First-principles data

## Ba2Ag3SnSb4 (P-4m2)
r²SCAN+rVV10 results
bandgap calculated with spin–orbit coupling (SOC): 0.00 eV

## Ba2PdCuSb2 (P-6m2)
r²SCAN+rVV10 results
bandgap calculated with spin–orbit coupling (SOC): 0.00 eV

## La₆Bi₂Te₃Se (C2/m)
DFT-HSE06 results
bandgap calculated with spin–orbit coupling (SOC): 0.00 eV

## CaAu₂Sb (Fm3̄m)
DFT-r2SCAN results
bandgap calculated with spin–orbit coupling (SOC): 0.00 eV

## NiAuGa (C2/m)
DFT-r2SCAN results
bandgap calculated with spin–orbit coupling (SOC): 0.00 eV

## MgAgAuZn2 (Cmcm)
DFT-r2SCAN results
bandgap calculated with spin–orbit coupling (SOC): 0.00 eV

## NiAuAl2 (P4/mmm)
DFT-r2SCAN results
bandgap calculated with spin–orbit coupling (SOC): 0.00 eV

## Rh₂TaIn (I4/mmm)
DFT-r2SCAN results
bandgap calculated with spin–orbit coupling (SOC): 0.00 eV

## IrPd₄Pt₄ (I4/mmm)
DFT-r2SCAN results
bandgap calculated with spin–orbit coupling (SOC): 0.00 eV

## LaAuAl4Si2 (R-3m)
DFT-r2SCAN results
bandgap calculated with spin–orbit coupling (SOC): 0.00 eV

## BiGaSbO₆ (P3̄1c)
DFT-r2SCAN results
bandgap calculated with spin–orbit coupling (SOC): 0.00 eV

## Sc₃Ir₄P₄ (Immm)
DFT-r2SCAN results
bandgap calculated with spin–orbit coupling (SOC): 0.00 eV

## Hf₄Bi₂SbP (P3̄m1)
DFT-r2SCAN results
bandgap calculated with spin–orbit coupling (SOC): 0.00 eV

## ScI₂ (P6₃mc)
r²SCAN+rVV10 results
bandgap calculated with spin–orbit coupling (SOC): 0.00 eV

## Zr₂MoIr (Fm3̄m)
DFT-r2SCAN results
bandgap calculated with spin–orbit coupling (SOC): 0.00 eV

## BaAu2In3 (C2/m)
DFT-r2SCAN results
bandgap calculated with spin–orbit coupling (SOC): 0.00 eV

## MgSn₄As₅ (P3m1)
DFT-HSE06 results
bandgap calculated with spin–orbit coupling (SOC): 0.00 eV

## Ba₂PdAu₃Zn₄ (P4̄m2)
DFT-r2SCAN results
bandgap calculated with spin–orbit coupling (SOC): 0.00 eV

## SnBiAs2 (R-3m)
r²SCAN+rVV10 results
bandgap calculated with spin–orbit coupling (SOC): 0.00 eV

## Y₂Ni₄SbAs₃ (P4̄m2)
DFT-HSE06 results
bandgap calculated with spin–orbit coupling (SOC): 0.00 eV

## HfPTe (Immm)
DFT-HSE06 results
bandgap calculated with spin–orbit coupling (SOC): 0.00 eV

## ScRu₂Bi (Fm3̄m)
DFT-r2SCAN results
bandgap calculated with spin–orbit coupling (SOC): 0.00 eV

## Ta₃Se₄ (P6₃/m)
DFT-HSE06 results
bandgap calculated with spin–orbit coupling (SOC): 0.00 eV

## Ir₂TiSn (I4/mmm)
DFT-r2SCAN results
bandgap calculated with spin–orbit coupling (SOC): 0.00 eV